Calculated properties

- cubic Ca2NF (calcium nitride fluoride) (Fd-3m), (001) face, 9.9 Å thick film: PET-MAD-S 1.6 (machine-learned potential) surface formation energy 0.70 J/m2
- tetragonal Cu4La3O2P4 (101) (I4/mmm), 3.9 Å thick film: HSE (remark: doubtful: it includes the strain energy of another functional's geometry) surface formation energy 0.96 J/m2
- tetragonal GeHfTa (101) (P4/nmm), 10.2 Å thick film: rev-vdW-DF2 (remark: doubtful: it includes the strain energy of another functional's geometry) surface formation energy 2.95 J/m2
- beta-tungsten diphosphide (100), 7.9 Å thick film: HSE (remark: doubtful: it includes the strain energy of another functional's geometry) surface formation energy 2.77 J/m2
- tetragonal CrFeNbTa (110) (P4mm), 8.6 Å thick film: PET-OMat-S (machine-learned potential) surface formation energy 2.50 J/m2
- rhombohedral AgCrTe2 (10-10) (R-3m), 4.5 Å thick film: GGA-PBEsol surface formation energy 0.49 J/m2
- rhombohedral Au4LaMg2Zn (11-20) (R-3m), 11.3 Å thick film: HSEsol (remark: doubtful: it includes the strain energy of another functional's geometry) surface formation energy 1.04 J/m2
- hexagonal Hg3Y (10-10) (P63/mmc), 11.3 Å thick film: TM (remark: doubtful: it includes the strain energy of another functional's geometry) surface formation energy 1.06 J/m2
- hexagonal AuPt2Y3Zn3 (10-10) (P-62m), 6.3 Å thick film: r²SCAN surface formation energy 1.52 J/m2
- Ba4Mg5Y (P4/mmm), (110) surface, 8.7 Å film: HSE (remark: doubtful: it includes the strain energy of another functional's geometry) surface formation energy 0.49 J/m2
- trigonal Cu2O4ScY (11-20) (P-3m1), 6.7 Å thick film: GGA-PBEsol surface formation energy 0.91 J/m2
- orthorhombic Au5Hf (010) (Cmmm), 6.0 Å thick film: HISS (remark: doubtful: it includes the strain energy of another functional's geometry) surface formation energy 1.10 J/m2
- BaVS3 (Cmc21), (010) surface, 5.7 Å film: r²SCAN (remark: doubtful: this method may have relaxed the cell to another structure than the given one) surface formation energy 0.36 J/m2
- trigonal Ge2Sn2Sr (11-20) (P-3m1), 9.6 Å thick film: r²SCAN surface formation energy 0.53 J/m2
- tetragonal AlRu4Ti5 (110) (P4/mmm), 8.7 Å thick film: HSE (remark: doubtful: it includes the strain energy of another functional's geometry) surface formation energy 2.55 J/m2
- tetragonal Al5P4Sb (100) (I-4), 4.4 Å thick film: r²SCAN surface formation energy 1.20 J/m2